At the r²SCAN level, hexagonal Mg₃Y₃Zn₂Al (P6̄2m, No. 189) shows an a-axis lattice constant of 7.640 Å, a lattice constant c of 4.110 Å, a crystal density of 3.976 g/cm³ and a mean nearest-neighbor separation of 2.923 Å.

At the r²SCAN level, cubic ZrMoZn₄ (F4̄3m, No. 216) shows an a-axis lattice constant of 7.103 Å, a crystal density of 8.315 g/cm³, a mean nearest-neighbor separation of 2.646 Å, a minimum distance from Zn to its nearest neighbors of 2.496 Å and a distance from zinc to the furthest atom in its first coordination sphere of 2.527 Å.

At the r²SCAN level, Hf3ZrPd2 (P4mm) shows an a-axis lattice constant of 3.280 Å, a lattice constant c of 10.86 Å, a crystal density of 11.94 g/cm³ and a mean nearest-neighbor separation of 2.876 Å.

At the r²SCAN level, IrAg2CuAl4 (P3m1) (+1.6% uniaxial strain along [11-20]) shows an a-axis lattice constant of 4.219 Å, a lattice constant c of 8.104 Å, a crystal density of 7.618 g/cm³, a mean nearest-neighbor separation of 2.540 Å, a minimum distance from Cu to its nearest neighbors of 2.438 Å and a distance from copper to the furthest atom in its first coordination sphere of 2.945 Å.